compound	symmetry	case	functional	volume [Å³/atom]
CuZr	Pm-3m	-1% uniaxial strain along [110]	EAM (force field)	16.7
Ti2Ba2N3F3	Cm, No. 8	+0.8% biaxial strain in the (010) plane	PET-MAD-S 1.6 (machine-learned potential)	14.6
ZrTa2NbN4	Cmmm	at 4.5 GPa	r2SCAN	10.8
AlBN2	P-6m2, No. 187	-	PBE+D3(BJ)	12.2